* amorphous Si2N2O with 1.7 NH2, 3.4 OH and 3.4 NH per nm², etch step (*N)(*O)2Si(NH2) + HCl(g) → (*O)2SiCl(NH2) + *NH (HCl breaking the Si-N back bond), at the Si that starts bonded to O at 1.63, O at 1.64, N at 1.71 and N at 1.72 Å, whose 1.72 Å bond breaks, 1.18 nm² cell: r2SCAN+rVV10 (remark: one patch of a glass that a learned potential made; one site of one small amorphous model; the surface is metastable, as it has a lower form) pre-reaction highest occupied energy level of the slab with respect to vacuum -5.58 eV, position of the slab's lowest empty level prior to reaction, with the vacuum level set to zero -1.14 eV
* β-Si3N4(10-10) with 4.5 NH2 and 4.5 NH per nm², etch step (*N)SiF3 + HF(g) → *NH + SiF4(g) (HF breaking the last Si-N back bond, with a neighbouring group of the surface as the proton's relay; once the site has reacted with 2 HF; the site also has a dative bond to *NH2), 1.32 nm² cell: r2SCAN+rVV10 pre-reaction highest occupied energy level of the slab with respect to vacuum -4.98 eV, position of the slab's lowest empty level prior to reaction, with the vacuum level set to zero -0.89 eV, highest occupied orbital energy ε_HOMO of the slab relative to E_vac (post-step, any volatile product removed) -4.80 eV, bottom of the slab's unoccupied states relative to vacuum at the end of the step, with any evolved gas removed -0.76 eV
* buckled-dimer p(2×2) phase of the pristine Si(100) surface, etch step CF3I(g) → CF3 (on 1 Si) + I (on 1 Si) (CF3I breaking its C-I bond), 1.18 nm² cell: r2SCAN+rVV10 (remark: its k-points omit Γ, so the gap may be too wide) pre-reaction highest occupied energy level of the slab with respect to vacuum -5.35 eV, position of the slab's lowest empty level prior to reaction, with the vacuum level set to zero -4.91 eV
* hydroxylated MgO(111), with 13.1 bridging OH per nm², reaction O-H* + ZnEt2 → O-ZnEt* + C2H6 (first ligand exchange), 0.91 nm² cell: r2SCAN+rVV10 vacuum-aligned highest occupied eigenvalue of the initial slab -3.82 eV, slab ε_LUMO referenced to the vacuum level (before reaction) -0.60 eV, Δμ⊥ per cell (TS minus unreacted surface, positive toward vacuum) -0.85 e Å
* bare TiO₂ anatase (101), reaction ZrCl4 → ZrCl3* + Cl* (dissociative adsorption), 1.16 nm² cell: r2SCAN+rVV10 vacuum-aligned highest occupied eigenvalue of the initial slab -7.85 eV, slab ε_LUMO referenced to the vacuum level (before reaction) -4.97 eV, Δμ⊥ per cell (TS minus unreacted surface, positive toward vacuum) -0.29 e Å
* (101) surface of α-cristobalite SiO₂ with 4.9 Q³ silanols per nm², reaction O-Ge(OEt)3* + H2O → O-Ge(OH)(OEt)2* + EtOH (co-reactant's ligand exchange; following O-H* + Ge(OEt)4 → O-Ge(OEt)3* + EtOH; the grafted Ge is bonded to one O of the surface), 1.63 nm² cell: r2SCAN+rVV10 highest occupied orbital energy E_HOMO of the reacted slab (vacuum level at zero, any gaseous product desorbed) -7.16 eV, position of the reacted slab's lowest empty electronic state relative to E_vac after release of any product gas -1.57 eV, change in outward dipole moment per cell from the pre-reaction to the post-reaction surface (any gaseous product removed) -0.28 e Å
* otherwise H-terminated Si(001)-(2×1), reaction F* + H* → HF(g) (recombinative desorption) at facing atoms of two dimer rows (Si-F and Ge-H), 2.36 nm² cell: r2SCAN+rVV10 (remark: a state with two lone dangling bonds may have a lower, spin-polarized form; its k-points omit Γ, so the gap may be too wide) highest occupied orbital energy E_HOMO of the reacted slab (vacuum level at zero, any gaseous product desorbed) -5.12 eV, position of the reacted slab's lowest empty electronic state relative to E_vac after release of any product gas -4.10 eV
* Ge(111) with a monolayer of H (one on each outermost Ge atom), etch step (*Ge)GeH3 + HF(g) → *GeH + GeH3F(g) (HF breaking the last Ge-Ge back bond), 1.25 nm² cell: r2SCAN+rVV10 (remark: its k-points omit Γ, so the gap may be too wide) pre-reaction highest occupied energy level of the slab with respect to vacuum -4.68 eV, position of the slab's lowest empty level prior to reaction, with the vacuum level set to zero -3.19 eV, highest occupied orbital energy ε_HOMO of the slab relative to E_vac (post-step, any volatile product removed) -4.69 eV
* bare GeO₂ rutile (110), etch step (*O)GeCl4 → the surface without it + GeCl4(g) (GeCl4 leaving; once the site has reacted with 4 HCl), 1.07 nm² cell: r2SCAN+rVV10 (remark: sensitive to the slab's thickness) pre-reaction highest occupied energy level of the slab with respect to vacuum -7.80 eV, position of the slab's lowest empty level prior to reaction, with the vacuum level set to zero -6.16 eV, highest occupied orbital energy ε_HOMO of the slab relative to E_vac (post-step, any volatile product removed) -7.24 eV, bottom of the slab's unoccupied states relative to vacuum at the end of the step, with any evolved gas removed -4.94 eV
* 4H-SiC(000-1) slab whose top-layer C atoms are each capped with a single H, etch step H(g) → H (on the site's own C), with the surface's Si-C (the named bond) parted, which frees CH4 (the first reaction of H• near the C-Si back bond of (*Si)CH3; once the site has reacted with 2 H2), 0.98 nm² cell: r2SCAN+rVV10 (remark: on the hexagonally stacked one of this polytype's two terraces) pre-reaction highest occupied energy level of the slab with respect to vacuum -4.30 eV, position of the slab's lowest empty level prior to reaction, with the vacuum level set to zero -1.42 eV, Δμ⊥ per cell (initial surface → TS, outward positive) -0.31 e Å
* AlN(10-10) with every surface Al capped by one NH₂ and every surface N by one H, reaction N-AlEt2* + NH2 → N-AlEt(CH2CH2)* + NH3 (hydrogen abstraction by a radical; following N-H* + AlEt3 → N-AlEt2* + C2H6; the grafted Al is bonded to one N and one NH2 of the surface), 0.93 nm² cell: r2SCAN+rVV10 vacuum-aligned highest occupied eigenvalue of the initial slab -5.56 eV, slab ε_LUMO referenced to the vacuum level (before reaction) -1.38 eV, Δμ⊥ per cell (TS minus unreacted surface, positive toward vacuum) 0.14 e Å
* hydroxylated α-Al2O3(0001), with 15.3 bridging OH per nm², reaction O-H* + PCl3 → O-PCl2* + HCl (first ligand exchange), 1.37 nm² cell: r2SCAN+rVV10 vacuum-aligned highest occupied eigenvalue of the initial slab -5.57 eV, slab ε_LUMO referenced to the vacuum level (before reaction) -0.60 eV, highest occupied orbital energy E_HOMO of the reacted slab (vacuum level at zero, any gaseous product desorbed) -6.35 eV, position of the reacted slab's lowest empty electronic state relative to E_vac after release of any product gas -1.84 eV
* bare GaSb(110), etch step CH3F(g) → CH3 (on 1 Sb) + F (on 1 Ga) (CH3F breaking its C-F bond), 1.58 nm² cell: r2SCAN+rVV10 (remark: its k-points omit Γ, so the gap may be too wide) pre-reaction highest occupied energy level of the slab with respect to vacuum -5.12 eV, position of the slab's lowest empty level prior to reaction, with the vacuum level set to zero -3.79 eV
* amorphous Ta2O5 with 4.7 OH per nm², etch step *Ta + *OH + HI(g) → *Ta-I + H2O(g) (HI turning OH into H2O), at a site with one Ta that starts bonded to O at 1.86, O at 1.90, O at 1.93, O at 1.97, O at 2.16 and O at 2.17 Å, 1.27 nm² cell: r2SCAN+rVV10 (remark: one patch of a glass that a learned potential made; the surface is metastable, as it has a lower form) pre-reaction highest occupied energy level of the slab with respect to vacuum -6.64 eV, position of the slab's lowest empty level prior to reaction, with the vacuum level set to zero -2.91 eV, highest occupied orbital energy ε_HOMO of the slab relative to E_vac (post-step, any volatile product removed) -6.75 eV, bottom of the slab's unoccupied states relative to vacuum at the end of the step, with any evolved gas removed -3.58 eV
* bare a-InGaZnO₄, reaction WF6 → WF5* + F* (dissociative adsorption), 1.16 nm² cell: r2SCAN+rVV10 (remark: one patch of a glass that a learned potential made) vacuum-aligned highest occupied eigenvalue of the initial slab -7.24 eV, slab ε_LUMO referenced to the vacuum level (before reaction) -5.32 eV
* uncovered (010) surface of beta-phase Ga₂O₃, etch step *Ga + *OH + HBr(g) → *Ga-Br + H2O(g) (HBr turning OH into H2O; once the site has reacted with 1 HBr), 1.37 nm² cell: r2SCAN+rVV10 (remark: the surface is metastable, as it has a lower form) pre-reaction highest occupied energy level of the slab with respect to vacuum -6.55 eV, position of the slab's lowest empty level prior to reaction, with the vacuum level set to zero -4.70 eV, Δμ⊥ per cell (initial surface → TS, outward positive) -0.06 e Å
* CuBr(110) surface, 1.78 nm² cell: r2SCAN+rVV10 (remark: the whole slab distorted, so it may not be the real surface) slab VBM vs. vacuum -5.33 eV, conduction band edge position of the slab vs. vacuum -3.91 eV